crystal	space group	case	theory	net magnetic moment [μB/atom]
Sc2Fe2CSn2(010) surface	C2/m	5.1 Å thick	vdW-DF	0.4
Nb5Fe	C2/m	-	PBEsol	0.0